Calculated properties

At the r2SCAN+rVV10 level, a free-standing (100) film of 8 cation layers cut from polar orthorhombic (Pca21) HfO2 (polar axis c, bare) (remark: not checked against measurements) shows a surface energy γ (mean of both faces) of 1.99 J m-2, a ΔE_tot w.r.t. the bulk P21/c phase of 437.8 meV per cation, a relative energy of the parent bulk polymorph, referenced to bulk monoclinic P21/c of 44.8 meV per cation and a magnitude of the vacuum-level step across the film of 0.00 eV.

According to PBEsol on r2SCAN+rVV10 geometries, a free-standing (111) film of 5 cation layers cut from non-polar orthorhombic (Pbcn) Hf0.5Zr0.5O2 (indexed on a 4.9 × 5.7 × 5.2 Å cell, Hf and Zr in alternate planes, at +3% biaxial strain, bare) (remark: not checked against measurements; it may have no barrier to the lower form; only metastable) has a surface energy γ (mean of both faces, relative to the equally strained crystal) of 1.28 J m-2, an E_rel (ref. bulk m-phase, P21/c, at zero strain) of 616.6 meV per cation and a vacuum level of the positively polarized surface relative to the negatively polarized surface of -0.08 eV.

According to LDA on r2SCAN+rVV10 geometries, a (010)-oriented freestanding β-Ga2O3 (C2/m) film 7 cation layers thick (clean slab, indexed to a 12.2 × 3.0 × 5.8 Å bulk cell) (remark: not checked against measurements; it may have no barrier to the lower form; only metastable) has a surface energy γ (mean of both faces) of 1.77 J m-2, an energy relative to the bulk β (C2/m) phase of 547.0 meV per cation and a magnitude of the vacuum-level step across the film of 0.19 eV.

According to HSE06 on r2SCAN+rVV10 geometries, an unsupported 2-cation-layer ZrO2 (100) slab cleaved from the cubic Fm-3m phase (uncovered surfaces, symmetry kept fixed) (remark: not checked against measurements; keeps its phase only while its symmetry is held) has a surface energy γ (mean of both faces) of 2.78 J m-2, a ΔE_tot w.r.t. the bulk P21/c phase of 2407.2 meV per cation and a magnitude of the vacuum-level step across the film of 0.00 eV.